DFT results

| Crystal | System | Functional | Remark | Ground-state partial charge on Hf from Bader analysis [e] | QTAIM charge of Hf in the presence of the core hole, including the hole's charge [e] |
|---|---|---|---|---|---|
| monoclinic HfO2(-111) hydroxylated to 2.3 bridged and 2.3 terminal OH groups/nm² | surface Hf atom (bonded to 6 O, and to O of the adsorbate; 1.8 Å below the adsorbate-free surface's top heavy atom; one of 2 alike) beside reacted MeSO3H (split into CH3O3S (on Hf) and H (on O)), 0.76 nm⁻² coverage | r2SCAN on r2SCAN+rVV10 geometries | other products may be lower | 2.68 | 2.83 |